Computed values

At the r2SCAN level, the (210) surface of MoSi (P2_13) shows a workfunction of 4.50 eV.

According to r2SCAN, the (10-12) surface of LaGaAl (P6/mmm) has a workfunction of 3.68 eV.

At the PBEsol level, the (321) surface of Ca5PtSi2 (I4/mcm) shows a workfunction of 3.00 eV.

According to r2SCAN, the (01-12) surface of Pt3AlO2 (P-3m1) has a workfunction of 5.19 eV.